formula	case	theory	remark	high-frequency dielectric constant along a	ε∞ along b	c-axis electronic dielectric constant
perovskite BaTiO3 with 1 Cd for Ba in 8 formula units	stress-free, space group Amm2, pseudocubic axes a ≤ b ≤ c	PBEsol	the same calculation in PBEsol on the r2SCAN+rVV10 structure missed its lab check; functionals give different space groups	6.43	5.91	5.91